Simulation summary

Crystal, Space group, System, Theory, Remark, Result
bare Au(111), -, "ordered monolayer of the sulfonic acid C8H18O3S (R-SO3H → RSO3* + ½ H2, R = octyl), 4.58 molecules per nm², 1 per cell", rev-vdW-DF2, this kind of calculation missed its lab check; without the herringbone reconstruction, "ML thickness (top atom of uncoated substrate to top atom of film, leaving out H) 11.3 angstrom"
added Sn atom in a-Ti35Al15N50, -, "relaxed from the largest voids, site-averaged", r²SCAN, a learned potential made the glass, QTAIM charge of Sn at the saddle point of the hop with the smallest migration barrier 0.16 e; Bader volume of Sn at the saddle point of the lowest-barrier hop 23.4 Å^3; atomic magnetic moment of Sn at the saddle of the minimum-barrier hop 0 μB; minimum Sn–neighbour separation at the saddle point of the most facile hop 2.25 angstrom
amorphous In-Ga-Zn oxide (In:Ga:Zn = 1:3:6), -, "O atom (bonded to 2 Ga and 1 Zn; 3.37 Å from the defect) at interstitial H (charge -1; as a hydroxyl; nearest metals Zn at 2.5 Å, Ga at 2.5 Å, Zn at 2.5 Å, Ga at 2.7 Å and Zn at 3.0 Å)", r²SCAN, "such values missed their lab check; a learned potential made the glass; metals trap two of the electrons, and in HSE06 such forms are almost never as stable as charge +1; includes a lasting rearrangement of the glass", oxygen-17 quadrupolar coupling C_Q 5.60 MHz; asymmetry η_Q of the quadrupole coupling tensor 0.10
reaction Rh(acac)(cod)* → Rh(acac)* + cod* on Rh(211), -, "acac: acetylacetonate, cod: 1,5-cyclooctadiene", harmonic transition-state theory on rev-vdW-DF2, "this method missed its lab check on barriers; the barrier may be too low, as DFT didn't follow the whole path; the barrier may be far too high, as the path may not begin at the reactant's lowest pose; DFT didn't follow the whole path", "log₁₀ of the forward rate constant k_f (s⁻¹) at 200 °C 7.3; log₁₀ of the forward rate constant k_f (s⁻¹) at 300 °C 8.4; log₁₀ of the forward rate constant k_f (s⁻¹) at 400 °C 9.2; log10 of the reverse rate constant in s⁻¹ at 300 °C, per site at unit coverages 2.9"
amorphous In-Zn oxide (In:Zn = 5:1), -, "O atom (neighbours Zn at 2.00 Å (which has 5 O), Zn at 2.02 Å (4 O), Zn at 2.16 Å (5 O), In at 2.18 Å (5 O); 2.75 Å from the defect) at an O vacancy (charge 0; the missing O was bonded to 3 In; nearest metals In at 1.8 Å, In at 1.9 Å, In at 2.2 Å, Zn at 3.4 Å and Zn at 3.5 Å), 1 eV broadening, energy scale calibrated to ZnO's measured peak", LAK with a full core hole on r2SCAN geometries, not checked against measurements; a learned potential made the glass; it may ionize in a larger cell; includes a lasting rearrangement of the glass, "O K-edge XAS peak cross-section (1st of 3 peaks) 1.07 Mb; O K-edge XANES peak height (absolute cross section, 2nd of 3 peaks) 0.82 Mb; photoabsorption cross-section σ at the 3rd of 3 O K-edge peaks 0.52 Mb"
amorphous 2:3:1 indium-gallium-zinc oxide, -, "O atom (bonded to 1 In and 2 Ga; 2.59 Å from the defect) at interstitial H (charge -1; as H on metal; nearest metals In at 1.7 Å, In at 3.0 Å, Ga at 3.1 Å, Ga at 3.3 Å and Ga at 3.6 Å)", LAK on r2SCAN geometries, such values missed their lab check; a learned potential made the glass; usually not the lowest form at this charge, oxygen-17 quadrupolar coupling C_Q 5.44 MHz
"protolysis of cyclopentadienyl(nitrosyl)nickel by HCl in the gas phase, giving NiCl(NO) and cyclopentadiene", -, -, PW6B95-D3(BJ)//ωB97X-D3(BJ), "the same calculation in ωB97M-V missed its lab check on activation energies; spin-contaminated; part of the path wasn't followed, so the barrier may be higher; a lower saddle may exist", H(TS) − H(separated reactants) at 298 K on the singlet (S = 0) surface 74.8 kJ/mol
ZrO2 glass, -, "reaction Zr-O + CH3OH → Zr-OCH3 + H-O of one molecule with one Zr-O bond, for one representative 2.13 Å Zr–O bond, attacked Zr coordinated by 6 O, leaving O by 3 Zr, at 110° and 143° to the breaking bond", r2SCAN on r2SCAN+rVV10 geometries, the same calculation in r2SCAN+rVV10 missed its lab check on reaction energies; a learned potential made the glass; other bonds change too; the search is unsure in glasses with a metal; the molecule splits at another bond first; the attacked bond doesn't fully break, "energy of reaction from the separated gas molecule and glass, negative when energetically favored 2.66 eV"
gaseous Cu(acac)(CNMe), -, name: (acetylacetonato)(methyl isocyanide)copper, G0W0@ωB97X-D3(BJ)//ωB97X-D3(BJ), not checked against measurements, "ionization energy of occupied level 25, counted from the highest, degenerate levels grouped 25.5 eV; ionization energy of occupied level 26, counted from the highest, degenerate levels grouped 30.5 eV; ionization energy of occupied level 27, counted from the highest, degenerate levels grouped 30.5 eV"
c-silicon, -, "C–Bi defect pair (C_{Si}–Bi_{Si}), lowest-energy configuration for each charge state", HSE06, -, (0/+1) level relative to the valence band maximum 0.77 eV; pressure coefficient of the (+1/0) transition level relative to the valence band maximum 8 meV/GPa; pressure coefficient of the depth of the (+1/0) charge transition level below the conduction band edge -26 meV/GPa
2H-aluminum nitride, -, "H–Y defect pair (H_{i}–Y_{Al}), charge 0, spin 1/2, about Cs symmetry, nucleus: Al with 4 N at 1.85 to 1.93 Å and 1 H at 2.00 Å, 2.0 Å from the atom with the most spin, mean of 2 alike", r2SCAN on HSE06 geometries, this charge is never the stable one; the isotropic part lacks core polarization, a_iso(²⁷Al) -7.26 MHz; b(²⁷Al) = (A_∥ − A_iso)/2 0.64 MHz
monoclinic (P21/c) HfO2 with Sc on 12.5% of the cation sites and compensating vacancies on 3.12% of the O sites, -, "clamped to the polar phase's (001) plane at 0% biaxial strain, in its own lowest orientation, one quasi-random Hf28Sc4O62 cell", PBEsol, not checked against measurements, shortest axis of the pseudocubic unit cell 5.027 angstrom; middle pseudocubic lattice parameter 5.202 angstrom; largest pseudocubic lattice parameter 5.269 angstrom
cubic yttrium oxide, -, "Y vacancy defect, at the Y site with 6 O neighbors (average distance 2.28 Å), spin moment 1 μB in the 0 charge state and 0 μB in the -1 charge state", r²SCAN, one charge is never the lowest (negative U); this method missed its lab check, (−1/0) level relative to the valence band maximum 1.22 eV; (−1/0) level's depth below the conduction band minimum 3.45 eV
hexagonal niobium disilicide (NbSi2), No. 180, "free-standing 1.13 nm thick (10-11) film, 29-layer slab, Si-terminated on both sides, outermost Si–Si interlayer spacing 0.67 Å before relaxation, transport along [1-210] at 300 K, projected onto atomic spheres", r²SCAN, partly reconstructed from the ideal cut, "G_layer/G_total (ballistic, layer 25 from the top, Nb) 9.9 %; G_layer/G_total (ballistic, layer 26 from the top, Si) 0.7 %; G_layer/G_total (ballistic, layer 27 from the top, Si) 1.1 %; G_layer/G_total (ballistic, layer 28 from the top, Si) 2.3 %; G_layer/G_total (ballistic, layer 29 from the top, Si) 1.1 %"
orthorhombic palladium monosilicide (PdSi), No. 62, "free-standing 0.86 nm thick (010) film, thickness of 5 atomic planes", PBEsol on rescaled r2SCAN geometries, not checked against measurements, energy per atom relative to the bulk crystal at 0 K 0.340 eV atom⁻¹; excess energy per unit nominal surface area at 0 K 1.61 J/m²
hexagonal La2O3, P-3m1, "N on O's site next to interstitial H, charge +1, spin 1/2, on the O site with 6 La at a mean 2.73 Å, about C1 symmetry, nucleus: La with 6 O at 2.31 to 2.79 Å and 1 N at 2.80 Å, 2.8 Å from the atom with the most spin", r2SCAN on HSE06 geometries, this charge is never the stable one; the isotropic part lacks core polarization, isotropic part of the ¹³⁹La hyperfine tensor 8.70 MHz; anisotropic ¹³⁹La hyperfine coupling constant b (A∥ = a + 2b) 13.9 MHz
hydroxylated anatase TiO2(001) surface with a terminal OH density of 4.7 nm⁻², -, "reaction OH* + NH3 → NH2* + H2O (surface group's replacement), A = 1.28 nm² per surface cell", r2SCAN+rVV10, -, "d(Ti-N) of the new bond, product 1.86 angstrom"
individual Fe adatom at the Hf(0001) B-step with triangular microfacets, -, -, transition-state theory on r2SCAN+rVV10 with PBEsol's prefactor, "this method missed its lab check on barriers; the adatom is metastable, as it's lower once it enters or rearranges the surface; the program warned about an electronic state; functionals disagree on its spin; the slab's magnetism may be an artefact; the prefactor is assumed, and may be tenfold off", exchange rate per path for step descent at 25 °C 9.6e+06 s⁻¹; exchange rate per path for step descent at 100 °C 1.4e+08 s⁻¹; exchange rate per path for step descent at 250 °C 3.2e+09 s⁻¹; exchange rate per path for step descent at 400 °C 1.8e+10 s⁻¹
adsorbed atomic F layer on the W(110) face, -, F at a coverage of 10.5 × 10¹⁸ atoms m⁻², rev-vdW-DF2, this method missed its lab check on pure metals, "average F adsorption energy referenced to gaseous HF less half a H2 molecule, negative if exothermic -1.26 eV"
amorphous SiBCN with 8% H (modelled as Si28B24N54C8H10), -, "one NO molecule, at one cell's bottleneck, in a ring of 8 Si, 3 B and 11 N atoms, centred 1.95 Å from the nearest atom of the undisturbed glass, closest contact O to H 2.00 Å", transition-state theory on r2SCAN+rVV10, "not checked against measurements; the glass is a bond-switching model; the search can miss sites where the gas takes an electron or reacts; may hold only below about 10^4 Pa; for the intact gas, which may also react with the glass; uncertain by an order of magnitude or more; a real film may be far more permeable", "log_10 of the 25 °C dilute-gas permeability through that cell, expressed in mol s⁻¹ m⁻¹ Pa⁻¹ -28.0"
amorphous In-Zn-O with In:Zn = 1:1, -, "O atom (bonded to 2 In and 2 Zn; 3.25 Å from the defect) at interstitial H (charge -1; as a hydroxyl; nearest metals In at 2.6 Å, Zn at 2.6 Å, In at 2.6 Å, In at 2.9 Å and Zn at 2.9 Å)", r²SCAN, "not checked against measurements; a learned potential made the glass; metals trap two of the electrons, and in HSE06 such forms are almost never as stable as charge +1; includes a lasting rearrangement of the glass; without the cell's charged background, about 0.2 eV higher per unit of positive charge; with the core hole its sign may differ", "initial-state O 1s core-level binding energy shift relative to the O average in the defect-free film 0.11 eV; O 1s binding energy shift without final-state effects, relative to the same atom in the absence of the defect 0.18 eV"
bare Co(0001), -, "F atom (in F4W; bonded to W; one of 2 alike) of the adsorbed product of the step WF5* → WF4* + F* (earlier: WF6 dissociates at its bond to F), coverage 1.19 per nm²", RPBE ΔSCF on r2SCAN+rVV10 geometries, not checked against measurements; the product may have lower forms, ΔBE(F 1s) vs. F bonded to W in WF6(g) (adsorbate-free surface work function Φ added) -3.74 eV
Ni(111) (clean surface), -, "ordered monolayer of the phosphonic acid C8H19O3P (R-PO(OH)2 → RPO3H* + ½ H2, R = octyl), 4.81 molecules/nm², 1 per cell", BEEF-vdW on rev-vdW-DF2 geometries, not checked against measurements; uncertain by about 0.2 μB, ΔM_spin of the FM slab upon adsorption 0.2 μB per molecule
"hydroxylated α-Al2O3(0001), with 15.3 bridging OH per nm²", -, "reaction O-AlMe2* + N2O → O-AlMe(OMe)* + N2 (oxidant's insertion; following O-H* + AlMe3 → O-AlMe2* + CH4; the grafted Al is bonded to one O and one OH of the surface), 1.37 nm² cell", RPBE//r2SCAN+rVV10, not checked against measurements, E_a (relative to the adsorbed state) 1.73 eV; apparent activation energy (TS relative to the separated reactants) 1.78 eV; reverse activation barrier measured from the adsorbed final state 4.46 eV; overall kinetic barrier for reaction and desorption (largest cumulative climb between any state and a later one) 1.78 eV
amorphous Ga-Zn-O with Ga:Zn = 5:1, -, "O atom (bonded to 3 Ga; 3.24 Å from the defect) at an O vacancy (charge 0; the missing O was bonded to 2 Ga and 1 Zn; nearest metals Ga at 1.6 Å, Ga at 1.6 Å, Zn at 2.3 Å, Ga at 2.9 Å and Ga at 3.2 Å)", HSE06 on r2SCAN geometries, such values missed their lab check; a learned potential made the glass, oxygen-17 quadrupolar coupling C_Q 5.72 MHz
polar orthorhombic (Pca21) Hf0.5Zr0.5O2 with Y on 12.5% of the cation sites and F on 6.25% of the anion sites, -, "stress-free, one quasi-random Hf14Zr14Y4O60F4 cell, single domain, axis 1 the long one and 3 along the polarization as counted from fluorite", PBEsol, not checked against measurements, piezoelectric stress constant e33 -1.24 C/m²; piezoelectric stress constant e31 -1.32 C/m²; piezoelectric stress constant e32 -1.33 C/m²; piezoelectric stress constant e15 -0.20 C/m²; piezoelectric stress constant e24 0.65 C/m²
SiH4 adsorbed on Ru/Si-terminated CsCl-type RuSi(110) precovered with 12.3 F per nm², -, in-plane cell area 0.97 nm², optB88-vdW//rev-vdW-DF2, "the same calculation in rev-vdW-DF2 missed its lab check on clean surfaces; the surface itself rearranges; the layer rearranges into a lower form than its reference; an adsorbed state may be short-lived; only a state on top of the layer, and a chemisorbed one may have been missed; it may split as it lands; the layer has a lower arrangement that the search missed; may include a further rebuilding of the surface", adsorption energy E_ads (negative = bound) -0.37 eV
"N(CH3)2(ads) → CH3NCH2(ads) + H(ads) on Al3Ta(110) (Al termination, Al precoverage 17.2 nm⁻²)", -, in-plane cell area 1.4 nm², rev-vdW-DF2, "this method missed its lab check on clean surfaces' barriers; the surface itself rearranges; the barrier may be too high, as the path starts above the reactants' lowest state; the saddle has no imaginary mode on a rigid slab", activation barrier for the back reaction starting from separately adsorbed products 0.97 eV
"hydroxylated β-Ga2O3(010), with 5.8 terminal OH and 5.8 bridging OH per nm²", -, "reaction O-GaMe2* + O → O-GaOMe* + Me (ligand's substitution by a radical; following O-H* + GaMe3 → O-GaMe2* + CH4; the grafted Ga is bonded to one O and one OH of the surface), 1.37 nm² cell", r2SCAN+rVV10, -, net charge of the reacting Ga atom from Bader analysis of the transition state 1.60 e; net charge of the reacting C atom from Bader analysis of the transition state -0.33 e; net charge of the reacting O atom from Bader analysis of the transition state -0.33 e
reaction Mo(CH2CHCH2)Cp(CO)2* → Mo(CH2CHCH2)(CO)2* + (Cp)* on Mo(111), -, -, harmonic transition-state theory on rev-vdW-DF2, "this method missed its lab check on barriers; the barrier may be far too high, as the path may not begin at the reactant's lowest pose; only an estimate, as no saddle converged", "log₁₀ of the forward rate constant k_f (s⁻¹) at 200 °C 0.5; log₁₀ of the forward rate constant k_f (s⁻¹) at 300 °C 2.9; log₁₀ of the forward rate constant k_f (s⁻¹) at 400 °C 4.6; log10 of the reverse rate constant in s⁻¹ at 300 °C, per site at unit coverages -6.4; log10 γ at 300 °C, γ = reaction probability per gas-surface collision 0.0"
β-Si3N4(0001) with 6.0 NH2 and 6.0 NH per nm², -, "reaction B-N-H* + BCl3 → B-N-BCl2* + HCl (next cycle's ligand exchange; following N-H* + BCl3 → N-BCl2* + HCl and then N-BCl2* + NH3 → N-BCl(NH2)* + HCl and then N-BCl(NH2)* + NH3 → N-B(NH2)2* + HCl; the grafted B is bonded to one NH of the surface), 1.50 nm² cell", r2SCAN+rVV10, -, "zero-point vibrational energy (ZPVE) correction to the barrier from the adsorbed state -0.11 eV; ΔE_ZPE of the TS, referenced to infinitely separated reactants -0.02 eV; ΔZPE_ads (pre-reaction state) 0.09 eV; ZPE correction to the reaction energy from separated reactants to separated products -0.09 eV"
oxidation of the Si-Si bond of SiH2F-SiH3 (Si cluster model) by H2O2(aq) with F⁻(aq), -, "multi-step oxidation pathway, 3 extra explicit waters, 1 mol L⁻¹ pre-associated etchant", DLPNO-CCSD(T)/CBS//B3LYP-D4 plus ωB97M-V/SMD solvation, this method missed its lab check, "Gibbs energy change ΔG for forming the prereaction complex from the separated reactants at 25 °C 19.2 kJ/mol; Gibbs free energy of the intermediate (adduct) relative to the separated reactants at 25 °C 20.2 kJ/mol; relative Gibbs energy of TS2 at 25 °C (forming Si–O, breaking Si–Si and O–O, 2 H transfers, separated reactants = 0) 44.6 kJ/mol; product-complex free energy at 25 °C, referenced to the free reactants -554.3 kJ/mol"